Computed values

Calculations on the (010) surface plane of monoclinic AgZnInTe3 [Cm] (slab thickness = 8.9 Å) with vdW-DF3-opt1 yield an ionization potential (IP) of 5.30 eV.